Simulation summary

| Compound | Space group | Functional | Remark | Formation energy referenced to the P-6m2 phases of CaMg4Y and BaMg4Y [meV/atom] |
|---|---|---|---|---|
| ordered Ba0.5Ca0.5Mg4Y | P3m1 | revPBE | doubtful: it includes the strain energy of another functional's geometry | 2.831 |